First-principles data

Q: What does B1WC give for ordered GaP0.8As0.2 (R3m, rhombohedral)?
A: The theoretical electronic band gap is 2.14 eV.
Experiment gives GaP0.8As0.2 (alloy, F-43m) a band gap of 2.06 eV (polycrystal, indirect, photovoltaic and luminescence).